{"formula": "SrCo2Ga3", "sg": "Cmcm", "xc": "r2SCAN", "lattice constant a [Å]": 10.12, "lattice constant b [Å]": 7.612, "lattice constant c [Å]": 5.229}
{"formula": "ZrMoO4 (110)", "sg": "I4_1/amd", "case": "8.8 Å thick layer", "xc": "r2SCAN", "surface energy [J/m2]": 1.64}
{"formula": "half-Heusler TiCoAs", "xc": "DSH", "calculated band gap [eV]": 1.33}
{"formula": "K2CdSnS4", "sg": "I-4", "xc": "vdW-DF2", "mean electron mass [m_e]": 0.32}